Task: estimate the r2SCANh result for Ag$_{16}$Ga$_{8}$AlB$_{7}$O$_{32}$ (I$\bar{4}$).
Answer: magnetic moment 0.00 μB/atom

Task: estimate the r²SCAN result for SrCa$_{4}$Ni$_{18}$ (R3m) (remark: the magnetic order is undecided).
Answer: magnetic moment 0.36 μB/atom

Task: estimate the r²SCAN result for AgRh2F7 (Imma).
Answer: magnetic moment 0.00 μB/atom

Task: estimate the r2SCAN+rVV10 result for CsBaCa$_{2}$SnSb (P4/nmm).
Answer: magnetic moment 0.00 μB/atom